* Sb4CuNiC2S4 (space group Cm, No. 8): PET-OMat-S (machine-learned potential) (remark: doubtful) energy of mixing from Sb2CuCS2 and Sb2NiCS2 in the P3m1 structure 2.624 meV/atom